First-principles data

We ran r2SCAN ΔSCF on r2SCAN+rVV10 geometries on an S atom (in SH; bonded to H, and to Ti of the surface; accepting an H bond from O) of the adsorbed product of the step H2S → SH* + H* (H2S dissociates at a bond to H) on bare rutile TiO2(110) (coverage 0.87 per nm²) (remark: its lab check passed, but had no case like this; the product may have lower forms) and found that its S 2p3/2 BE (vs. E_vac of the adsorbate-free surface, one-point calibration to experiment) is 167.43 eV.